Within PBEsol, in-plane Zr diffusion at the Rh(111)/TiN(111) coincidence interface (Ti-terminated TiN) (matched at 16:13 surface cells, rotated by 13.9°, TiN strained by -0.4% and -0.4%) (remark: the same calculation in r2SCAN missed its lab check; an idealized interface; metastable, as the host can rebuild around the defect) is found to have a migration barrier of the pair of substitutional Zr and a vacancy on Rh sites (along [-101]) of 2.11 eV and a migration barrier of the pair of substitutional Zr and a vacancy on Rh sites (along [1-21]) of 2.11 eV.